First-principles data

harmonic transition-state theory on rev-vdW-DF2 gives HCOOH* dissociation to CHOH* + O* on Cl/Mo(110) with 5.3 Cl atoms/nm² (cell cross-section 1.12 nm^2) (remark: this method missed its lab check on clean surfaces' barriers; the barrier may be too high, as the path starts above the reactants' lowest state; the layer rearranges into a higher form than its reference, and a lower one may exist; any barrier to entering the layer is left out) a log10 of the reactive sticking probability at 300 °C, assuming no blocking by the layer of 0.0.